First-principles data

At the r2SCAN level, sodium lanthanum titanate (space group Imm2, No. 44) shows an enthalpy of formation of -3.37 eV per atom. At the MACE-MPA-0 (machine-learned potential) level, Pd₂NiSi₆ (space group Immm, No. 71) shows an enthalpy of formation of -0.24 eV per atom. At the LDA level, Nb₃Mo₃Al₂ (space group Pmm2, No. 25) shows an enthalpy of formation of -0.23 eV per atom. According to r2SCAN, HfZr₃Se₈ (space group Pm, No. 6) (remark: doubtful: it includes the strain energy of another functional's geometry) has an enthalpy of formation of -1.48 eV per atom. At the SevenNet-0+D3(BJ) (machine-learned potential) level, hafnium germanate (space group Pc, No. 7) shows an enthalpy of formation of -2.68 eV per atom. At the SevenNet-0 (machine-learned potential) level, Sc₂InGaO₆ (space group P3̄m1, No. 164) shows an enthalpy of formation of -2.51 eV per atom. At the PBEsol level, LiAuSe (space group P6₃/mmc, No. 194) shows an enthalpy of formation of -0.48 eV per atom. According to PBEsol, mullite-type Bi₂Ga₂Al₂O₉ has an enthalpy of formation of -2.15 eV per atom. At the RPBE level, Y₂TaNbO₈ (space group P2, No. 3) (remark: doubtful: it includes the strain energy of another functional's geometry) shows an enthalpy of formation of -3.24 eV per atom. At the PBEsol level, anti-Ruddlesden-Popper Ca4Sb2O (space group I4/mmm) (remark: doubtful: it includes the strain energy of another functional's geometry) shows an enthalpy of formation of -1.66 eV per atom. According to PBEsol, Cd₃ZnSe₄ (space group Cmmm, No. 65) has an enthalpy of formation of -0.45 eV per atom. According to PBEsol, HZO (space group Cmmm, No. 65) has an enthalpy of formation of -3.56 eV per atom. At the LDA level, MgAu₆Zn (space group P4/mmm, No. 123) (remark: doubtful: it includes the strain energy of another functional's geometry) shows an enthalpy of formation of -0.27 eV per atom. According to PBEsol, Fe3Ni3C2 (space group C2) has an enthalpy of formation of 0.05 eV per atom. According to LAK, PdPtGaAl (space group P4mm) (remark: doubtful: it includes the strain energy of another functional's geometry) has an enthalpy of formation of -0.65 eV per atom. At the SevenNet-0 (machine-learned potential) level, Nb₂AsP (space group Imm2, No. 44) shows an enthalpy of formation of -0.77 eV per atom.